formula	symmetry	method	N(E) within ~0.2 eV of EF [states/eV per atom]
Ti3HfN4	Cmmm, No. 65	TPSS	0.417